The V_Zr–B complex in ZrN (No. 225) (nearest neighbors of B: 3 N) was studied in DFT-r2SCAN, where its vibrational energy ħω of B in the fixed host (lowest of three modes) equals 74 meV, its vibrational energy ħω of B in the fixed host (middle of three modes) equals 95 meV and its vibrational energy ħω of B in the fixed host (highest of three modes) equals 95 meV. Within DFT-r2SCAN, the V_Mo–B complex in MoN (No. 62) (nearest neighbors of B: 3 N) is found to have a vibrational energy ħω of B in the fixed host (lowest of three modes) of 92 meV, a vibrational energy ħω of B in the fixed host (middle of three modes) of 103 meV and a vibrational energy ħω of B in the fixed host (highest of three modes) of 105 meV.